Computed values

Compound  Symmetry  Case  Method  Remark  E_form [eV/atom]  experiment
Cl₂NbS₂  No. 12  -  r2SCAN meta-GGA  doubtful: it includes the strain energy of another functional's geometry  -1.2  -
GeSi₇Sn₁₂  No. 6  -  GGA-PBE  doubtful: it includes the strain energy of another functional's geometry  0.1  -
Mo₃N₄Ti  No. 194  -  r2SCAN meta-GGA  doubtful: it includes the strain energy of another functional's geometry  -0.8  -
WGeSi  I4mm  -  GGA-PBE  -  -0.1  -
FeLaPtSi₂  No. 119  -  GGA-PBE  -  -0.8  -
AlGaN₆Sr₆  No. 174  -  PET-OMat-S (machine-learned potential)  -  -0.8  -
MoReS₄  No. 51  -  PBE+D3(BJ)  -  -0.7  -
AsGa₆PSb₄  No. 8  -  GGA-PBEsol  -  -0.2  -
Ge₂HfO₈Sn  No. 82  -  r2SCAN meta-GGA  -  -2.3  -
CsI₆Li₄Rb  No. 12  -  r2SCAN meta-GGA  doubtful: it includes the strain energy of another functional's geometry  -1.6  -
In₂SSe  No. 8  -  revPBE+D3(BJ)  doubtful: it includes the strain energy of another functional's geometry  -0.6  -
Cl₂Cs₂F₄Si  No. 139  -  GGA-PBEsol  -  -2.7  -
BaF₈Sr₃  No. 221  -  GGA-PBE  doubtful: it includes the strain energy of another functional's geometry  -3.9  -
N₅NbZr₄  No. 12  -  WC  doubtful: it includes the strain energy of another functional's geometry  -2.0  -
AlAs₆Ga₃In₂  No. 157  -  GGA-PBEsol  -  -0.3  -
PdPtSi₂  No. 11  -  DFT-LDA  -  -0.7  -
AlAs₄Ga₃  No. 160  -  GGA-PBEsol  -  -0.3  -
ReTe2  Pa-3  -  GGA-PBE  -  0.2  -
HfPdSi  No. 62  -  revPBE  doubtful: it includes the strain energy of another functional's geometry  -0.9  -
MnO₆Sr₂Ti  No. 123  -  GGA-PBE  doubtful: it includes the strain energy of another functional's geometry  -2.7  -
B₂Li₄O₅  No. 15  -  GGA-PBE  -  -2.3  -
KNa3Te2O6  P-3  -  GGA-PBEsol  -  -1.5  -
BNiSi₂Ti₅  No. 38  -  GGA-PBEsol  -  -0.7  -
AuCoCu₂Sn₄  No. 156  -  WC  -  -0.1  -
epsilon-InSe  -  atomically thin sheet, thickness 1 layer  PBE+D3(BJ)  -  -0.4  -
SnSi5  P3m1  -  SCAN  doubtful: it includes the strain energy of another functional's geometry  0.1  -
Ba₂MnO₆Zr  No. 123  -  GGA-PBE  not the ground state  -2.7  -
AlB2-type B₂Sc  No. 191  -  DFT-LDA  doubtful: it includes the strain energy of another functional's geometry  -0.9  formation enthalpy = -63.3 kcal/mol (298 K)
CGe₄Si₃Sn₂  No. 8  -  GGA-PBEsol  doubtful: it includes the strain energy of another functional's geometry  0.2  -
S₂Se₄Sn₃  No. 8  atomically thin sheet, thickness 1 layer  SevenNet-0+D3(BJ) (machine-learned potential)  -  -0.4  -
B₂CoFe  No. 31  -  GGA-PBEsol  -  -0.5  -
ReSi  No. 198  -  PET-OMAD-S (machine-learned potential)  -  -0.3  formation enthalpy = -42.6 kJ/mol, or -0.221 eV/atom (298 K)